Calculated properties

oxygen vacancy in low-density amorphous InGaZnO4 (4.75 g/cm³), 168-atom sample no. 5, Fermi level at the conduction band minimum, against ½O2 by HSE06 (relaxed in HSE06) (remark: a learned potential made the glass; not checked against measurements; corrected for the glass's own relaxation) -> combined formation (lowest) and long-range migration energy, E_f + E_b, in the +2 charge state 4.54 eV